a free-standing Hf0.5Zr0.5O2 slab (parent phase: antipolar orthorhombic Pbca, orientation: (001), cation layers: 6) (hkl w.r.t. the 10.0 × 5.2 × 5.1 Å cell, planes alternately Hf and Zr, clean surfaces, 2 Y_Hf and 1 V_O in a 53 Å² lateral cell, dopants at the film centre) was studied in r2SCAN+rVV10 (remark: not checked against measurements; includes a rearrangement of a face), where its energy of solution of cubic bixbyite Y2O3 with formation of monoclinic HfO2 equals 0.344 eV per Y and its absolute value of the change in the vacuum potential jump on dopant incorporation equals 0.50 eV.